## tetragonal Ga$_{3}$MgRh$_{4}$Sr$_{2}$ in P$\bar{4}$m2
r²SCAN results
plasma frequency: 3.14 eV
rms Fermi velocity: 4.60 ×10⁵ m/s
resistivity times mean free path: 24.5 ×10⁻¹⁶ Ω m²
lowest plasma frequency: 2.45 eV
highest plasma frequency: 3.43 eV
resistivity times mean free path along best axis: 20.7 ×10⁻¹⁶ Ω m²

## monoclinic As$_{2}$O$_{7}$Pb$_{2}$ in C2/m
r²SCAN results
electrons per atom (filled shells, Pb 6s): 1.9
band centre from the valence band top (filled shells, Pb 6s): -5.42 eV
electrons per atom (filled shells, Pb 6p): 0.8
band centre from the valence band top (filled shells, Pb 6p): -3.84 eV
electrons per atom (filled shells, As 4s): 0.5
band centre from the valence band top (filled shells, As 4s): -9.31 eV